Computed values

With ωB97M-V//r2SCAN+rVV10, we obtain for the reaction Ga(en)* + 3 F* → Ga vacancy + GaF3(en)(g) (en = ethylenediamine) at a top Ga atom (originally bonded to 5 F) on five-coordinate site of GaF3(01-12) (2.01 nm² slab cell) (remark: not checked against measurements) a desorption energy of the etch product of 5.91 eV.

Calculations on a free-standing Hf0.5Zr0.5O2 slab (parent phase: tetragonal P42/nmc, orientation: (101), cation layers: 3) (indexing cell 3.6 × 3.6 × 5.2 Å, alternate-plane Hf/Zr order, substitution per face: 4 × (2 F for one O) per 45 Å²) with HSE06 on r2SCAN+rVV10 geometries (remark: not checked against measurements; it may have no barrier to the lower form; only metastable; the k-mesh can miss a band edge) yield an ionisation energy (face with the higher vacuum level) of 11.36 eV, an ionisation energy (face with the lower vacuum level) of 11.29 eV, an electron affinity (face with the higher vacuum level) of 5.18 eV, an electron affinity (face with the lower vacuum level) of 5.12 eV and a calculated band gap (counting any surface states) of 6.17 eV.

With optB88-vdW//rev-vdW-DF2, we obtain for HCOO adsorbed on Mo(110) with a precoverage of 1.7 C6H6 nm⁻² (slab cell with a surface area of 1.75 nm²) (remark: the same calculation in rev-vdW-DF2 missed its lab check on clean surfaces; the clean surface's cell may differ in width) a change in adsorption energy from the clean surface (positive if weaker) of -0.04 eV.

Calculations on an O atom (neighbours Ga at 1.96 Å (which has 4 O), Zn at 2.02 Å (4 O), Ga at 2.07 Å (4 O), Zn at 2.10 Å (4 O); 2.48 Å from the defect) at an O vacancy (charge +2; the missing O was bonded to 1 Ga and 3 Zn; nearest metals Ga at 2.1 Å, Zn at 2.3 Å, Zn at 2.4 Å, Zn at 2.5 Å and Zn at 3.2 Å) in amorphous oxide of Ga and Zn in the atomic ratio 1:2 (1 eV broadening, energies calibrated against the measured ZnO peak) with LAK with a full core hole on r2SCAN geometries (remark: not checked against measurements; a learned potential made the glass) yield a peak cross-section of the O K-edge absorption (1st of 3 peaks) of 1.10 Mb, a peak cross-section of the O K-edge absorption (2nd of 3 peaks) of 1.01 Mb and a peak cross-section of the O K-edge absorption (3rd of 3 peaks) of 0.46 Mb.

With DFT (r2SCAN), we obtain for TaN (P-62m, hexagonal) (ε-phase, shear on the (01-10) plane in the [0001] direction, all other stresses relaxed) (remark: past the first instability in r2SCAN) a strain energy (at 21% shear strain) of 271.2 meV/atom, a strain energy (at 24.5% shear strain) of 348.9 meV/atom, a strain energy (at 28% shear strain) of 426.6 meV/atom and a strain energy (at 31.5% shear strain) of 501.6 meV/atom.

Calculations on ZrO2, o-phase, Pbca, antipolar (polar-phase (011) in-plane lattice, ε∥ = 0%, this phase in its lowest-energy epitaxial orientation) with DFT (r2SCAN) (remark: not checked against measurements) yield a shortest edge of the pseudocubic cell of 5.044 Å, a middle edge of the pseudocubic cell of 5.099 Å and a longest edge of the pseudocubic cell of 5.286 Å.

Calculations on an O atom (bonded to 1 In, 1 Ga and 1 Zn; 3.85 Å from the defect) at interstitial H (charge +1; as a hydroxyl; nearest metals In at 2.6 Å, Zn at 2.7 Å, In at 2.8 Å, Zn at 2.9 Å and In at 3.0 Å) in amorphous indium gallium zinc oxide with an atomic ratio of In:Ga:Zn = 1:2:1 with LAK on r2SCAN geometries (remark: such values missed their lab check; a learned potential made the glass) yield a quadrupole coupling C_Q of ¹⁷O of 4.34 MHz.

With transition-state theory on r2SCAN+rVV10, we obtain for the reaction P-O + HBr → P-Br + H-O of one molecule with one P-O bond in P-doped silica glass (PSG, atomic P/Si = 1/8, Si32P4O74 supercell) (local environment of one typical 1.54 Å bond: 4 O around the attacked P, 1 P and 1 Si around the departing O, with a 157° bond angle at the latter) (remark: not checked against measurements; the glass is a bond-switching model; rough, as the saddle's unstable mode wasn't resolved; no tunnelling or back reaction) a log10 of the prefactor in s⁻¹ (including the zero-point term, 25 °C) of 10.7, a log10 of the rate constant in s⁻¹ (once the molecule is beside the bond, 400 °C) of -7.6, a log10 of the rate per bond in s⁻¹ (in equilibrium with the gas at 1 bar, 400 °C) of -11.2, a log10 of the prefactor in s⁻¹ (including the zero-point term, 400 °C) of 11.0, a log10 of the rate constant in s⁻¹ (once the molecule is beside the bond, 900 °C) of 0.4 and a log10 of the rate per bond in s⁻¹ (in equilibrium with the gas at 1 bar, 900 °C) of -4.2.

With optB88-vdW//rev-vdW-DF2, we obtain for adsorbed CH3C(CH)OH on the Al/Cu-terminated (001) facet of the η2 phase of CuAl (lattice parameters a > c > b) (remark: the same calculation in rev-vdW-DF2 missed its lab check; some starts fell apart, so it may be short-lived) a formation energy (against CH4(g), H2O(g) and H2(g)) of 2.25 eV.

With ωB97M-V/C-PCM//B3LYP-D4, we obtain for the Sn(OH)3-NHSn(OH)3 + H2O reaction (aq, Sn–N cleavage, cluster model of oxidized Sn nitride surface) (hydrolysis pathway, in pure water, 3 extra water molecules treated explicitly) (remark: this method missed its lab check; the metal has fewer neighbors than in many solids, so may react far more easily than its film; the metal may hold too few waters; ωB97M-V's barriers on metals are below measured ones; forms with a further bridge, which can be much lower, were left out) a Gibbs energy barrier at 25 °C (largest rise from the reactants or any minimum reached first) of 71.1 kJ/mol and a log10 of the Eyring rate per bond in s⁻¹ (25 °C, in pure water) of 0.3.

With r2SCAN + Landauer transport, we obtain for Mg at the (20-21)[1-210] symmetric tilt grain boundary in hcp Ru (substitutional solute on the Ru site, 4.18 atoms nm⁻²) (remark: this method missed its lab check on pure metals' clean boundaries; may not be converged) a specific resistance added to the clean boundary's of 0.33 fΩ m², a specific resistance of 0.796 fΩ m², a mean electron reflection probability of 54.5 % and a Landauer conductance per area of 0.6839 ×10¹⁵ S/m².

Calculations on a C atom (bonded to 3 H and C) of intact adsorbed acetic acid on bare Ta(110) (coverage 0.81 per nm²) with r2SCAN+rVV10 (remark: at best metastable, as a reacted form is lower) yield a shortest bond length C-H of 1.09 Å, a longest bond length C-H of 1.10 Å, a bond length C-C of 1.50 Å and a height above the adsorbate-free surface's top heavy atom of 3.3 Å.